DFT results

Calculations on Zr substituting for Ti in cubic perovskite SrTiO3 (μ_i = μ_i(pure element) for every species) with HSE06 (remark: a hybrid suits this metal reservoir poorly; not checked against measurements) yield a formation energy (E_F = E_g/2) of -0.38 eV, a lowest-formation-energy charge state at midgap of 0.00 e and a defect formation energy at the valence band maximum (q = 0) of -0.38 eV.
Calculations on Fe substituting for Sc in ordered Sc0.125Al0.875N in Cm, monoclinic (ordered compound, μ_i set to the pure elements) with HSE06 (remark: a hybrid suits this metal reservoir poorly; not checked against measurements) yield a formation energy (E_F = E_g/2) of 2.87 eV, a lowest-formation-energy charge state at midgap of 0.00 e, a defect formation energy at the valence band maximum (q = +2) of 2.06 eV, a defect formation energy at the valence band maximum (q = +1) of 2.19 eV, a defect formation energy at the valence band maximum (q = 0) of 2.87 eV and a defect formation energy at the valence band maximum (q = -1) of 6.44 eV.
Calculations on an interstitial Cl atom in anosovite-type Ta3N5 (μ_i = μ_i(pure element) for every species) with r2SCAN with HSE06 band edges (remark: a lower state may be missing; not checked against measurements) yield a formation energy (E_F = E_g/2) of 1.81 eV and a lowest-formation-energy charge state at midgap of -1 e.
Calculations on Ru substituting for B in Al7BN8 in Cm, monoclinic (ordered compound, μ_i set to the pure elements) with HSE06 (remark: a hybrid suits this metal reservoir poorly; not checked against measurements) yield a formation energy (E_F = E_g/2) of 3.10 eV, a lowest-formation-energy charge state at midgap of 0.00 e, a defect formation energy at the valence band maximum (q = +2) of 0.26 eV, a defect formation energy at the valence band maximum (q = +1) of 0.87 eV, a defect formation energy at the valence band maximum (q = 0) of 3.10 eV and a defect formation energy at the valence band maximum (q = -1) of 5.90 eV.
With r2SCAN with HSE06 band edges, we obtain for substitutional Br in diamond cubic Si (μ_i = μ_i(pure element) for every species) (remark: not checked against measurements) a formation energy (E_F = E_g/2) of 2.94 eV and a lowest-formation-energy charge state at midgap of 1 e.
Calculations on an interstitial Cu atom in ZrO2 in Pca21, orthorhombic (μ_i = μ_i(pure element) for every species) with r2SCAN with HSE06 band edges (remark: a lower state may be missing; not checked against measurements) yield a formation energy (E_F = E_g/2) of 3.03 eV and a lowest-formation-energy charge state at midgap of 1 e.
Calculations on Sb substituting for Se in 2H-WSe2 (μ_i = μ_i(pure element) for every species) with HSE06 (remark: not checked against measurements) yield a formation energy (E_F = E_g/2) of 1.84 eV, a lowest-formation-energy charge state at midgap of -1 e, a defect formation energy at the valence band maximum (q = 0) of 2.46 eV and a defect formation energy at the valence band maximum (q = -1) of 2.59 eV.
With HSE06, we obtain for an interstitial F atom in alpha-As2Se3 (μ_i = μ_i(pure element) for every species) (remark: a lower state may be missing; not checked against measurements) a formation energy (E_F = E_g/2) of -1.73 eV, a lowest-formation-energy charge state at midgap of -1 e, a defect formation energy at the valence band maximum (q = +1) of -2.17 eV and a defect formation energy at the valence band maximum (q = -1) of -0.70 eV.
Calculations on an interstitial Ru atom in wurtzite InN (μ_i = μ_i(pure element) for every species) with r2SCAN with HSE06 band edges (remark: an unsure finite-size correction; a lower state may be missing; not checked against measurements) yield a formation energy (E_F = E_g/2) of 2.83 eV and a lowest-formation-energy charge state at midgap of 3 e.
Calculations on Fe substituting for Cu in cuprite (Cu2O) (μ_i = μ_i(pure element) for every species) with r2SCAN with HSE06 band edges (remark: not checked against measurements) yield a formation energy (E_F = E_g/2) of 0.19 eV and a lowest-formation-energy charge state at midgap of 1 e.
With r2SCAN with HSE06 band edges, we obtain for Hf substituting for B in zinc-blende BP in F-43m, cubic (μ_i = μ_i(pure element) for every species) (remark: not converged with the cell's size; not checked against measurements) a formation energy (E_F = E_g/2) of 4.74 eV and a lowest-formation-energy charge state at midgap of 1 e.
With rev-vdW-DF2 with HSE06 band edges, we obtain for an interstitial Na atom in rhombohedral MoS2 (μ_i = μ_i(pure element) for every species) (remark: a lower state may be missing; not checked against measurements) a formation energy (E_F = E_g/2) of -0.15 eV and a lowest-formation-energy charge state at midgap of 1 e.
With HSE06, we obtain for an interstitial Cl atom in WO3 in P21/c, monoclinic (μ_i = μ_i(pure element) for every species) (remark: a lower state may be missing; not checked against measurements) a formation energy (E_F = E_g/2) of 2.07 eV, a lowest-formation-energy charge state at midgap of 1 e, a defect formation energy at the valence band maximum (q = +3) of -2.47 eV, a defect formation energy at the valence band maximum (q = +1) of 0.52 eV and a defect formation energy at the valence band maximum (q = -1) of 5.54 eV.
With rev-vdW-DF2 with HSE06 band edges, we obtain for interstitial Cl in α-AlF3 in R-3c (with the pure elements as reservoirs) (remark: a lower state may be missing; the guest may have taken a host atom's site; not checked against measurements) a formation energy (E_F = E_g/2) of 4.57 eV and a lowest-formation-energy charge state at midgap of -1 e.
With HSE06, we obtain for In on Si's site in 4H-SiC in P63mc (on the 2b site with 4 C neighbours at a mean 1.89 Å, with the pure elements as reservoirs) (remark: a lower state may be missing; not checked against measurements) a formation energy (E_F = E_g/2) of 3.75 eV, a lowest-formation-energy charge state at midgap of -1 e, a defect formation energy at the valence band maximum (q = 0) of 4.87 eV and a defect formation energy at the valence band maximum (q = -1) of 5.32 eV.
Calculations on an interstitial Ti atom in ordered Ga0.125Al0.875N in Cm, monoclinic (ordered compound, μ_i set to the pure elements) with r2SCAN with HSE06 band edges (remark: a lower state may be missing; not checked against measurements) yield a formation energy (E_F = E_g/2) of 5.35 eV and a lowest-formation-energy charge state at midgap of 2 e.
Calculations on S substituting for N in YAl3N4 in Cm, monoclinic (ordered compound, not a random alloy, Wyckoff site 2a, 4 × Al at d_avg = 2.02 Å, Δμ_i = 0 for every element i (relative to the pure element)) with HSE06 (remark: not checked against measurements) yield a formation energy (E_F = E_g/2) of -1.40 eV, a lowest-formation-energy charge state at midgap of 1 e and a defect formation energy at the valence band maximum (q = +1) of -3.27 eV.
With rev-vdW-DF2 with HSE06 band edges, we obtain for Sn substituting for Pb in Pb2ZrTiO6 in R3m, rhombohedral (Wyckoff 3a site with 9 O neighbours, mean distance 2.77 Å, chemical potentials set to the elemental phases) (remark: not checked against measurements) a formation energy (E_F = E_g/2) of 0.08 eV and a lowest-formation-energy charge state at midgap of 0.00 e.
Calculations on an interstitial Al atom in rutile MgF2 (μ_i = μ_i(pure element) for every species) with rev-vdW-DF2 with HSE06 band edges (remark: a lower state may be missing; an unsure finite-size correction; not checked against measurements) yield a formation energy (E_F = E_g/2) of 0.16 eV and a lowest-formation-energy charge state at midgap of 3 e.
Calculations on Ga on Li's site in ferroelectric LiNbO3 in R3c (with the pure elements as reservoirs) with r2SCAN with HSE06 band edges (remark: not checked against measurements) yield a formation energy (E_F = E_g/2) of -0.46 eV and a lowest-formation-energy charge state at midgap of 2 e.
Calculations on Cl on Se's site in zinc-blende ZnSe in F-43m (with the pure elements as reservoirs) with rev-vdW-DF2 with HSE06 band edges (remark: not checked against measurements) yield a formation energy (E_F = E_g/2) of -0.27 eV and a lowest-formation-energy charge state at midgap of 1 e.
Calculations on an interstitial Ta atom in CdI2-type HfS2 (μ_i = μ_i(pure element) for every species) with HSE06 (remark: a lower state may be missing; a hybrid suits this metal reservoir poorly; not checked against measurements) yield a formation energy (E_F = E_g/2) of -0.60 eV, a lowest-formation-energy charge state at midgap of 3 e, a defect formation energy at the valence band maximum (q = +3) of -3.36 eV, a defect formation energy at the valence band maximum (q = +2) of -2.25 eV, a defect formation energy at the valence band maximum (q = +1) of -0.82 eV and a defect formation energy at the valence band maximum (q = 0) of 0.95 eV.
With r2SCAN with HSE06 band edges, we obtain for Rh substituting for In in bixbyite In2O3 (Wyckoff 8a site with 6 O neighbours, mean distance 2.18 Å, chemical potentials set to the elemental phases) (remark: not checked against measurements) a formation energy (E_F = E_g/2) of 2.08 eV and a lowest-formation-energy charge state at midgap of 1 e.
With r2SCAN with HSE06 band edges, we obtain for an interstitial Al atom in zinc-blende Ge0.5Si0.5 in F-43m, cubic (μ_i = μ_i(pure element) for every species) (remark: a lower state may be missing; not checked against measurements) a formation energy (E_F = E_g/2) of 2.99 eV and a lowest-formation-energy charge state at midgap of 1 e.